- Tl2CuZnScTe4 (R3m), temperature: 600, doping: 19: r²SCAN electron Fermi-surface complexity factor (carrier density 10¹⁹ cm⁻³, T = 600 K) 2.3, best-to-worst-axis S²σ ratio at 600 K, at the electron concentration that maximises the best-axis S²σ 4.3, p-type complexity factor N<sub>v</sub>*K* at 600 K and p = 10¹⁹ cm⁻³ 1.0, best-to-worst-axis S²σ ratio at 600 K, at the hole concentration that maximizes the best-axis S²σ 10.7, two-signed Seebeck coefficient S (T = 600 K) 0.0 μV K⁻¹
- InSbTe (No. 62), temperature: 600, doping: 19: r²SCAN electron Fermi-surface complexity factor (carrier density 10¹⁹ cm⁻³, T = 600 K) 4.7, best-to-worst-axis S²σ ratio at 600 K, at the electron concentration that maximises the best-axis S²σ 6.0, p-type complexity factor N<sub>v</sub>*K* at 600 K and p = 10¹⁹ cm⁻³ 4.0, best-to-worst-axis S²σ ratio at 600 K, at the hole concentration that maximizes the best-axis S²σ 10.4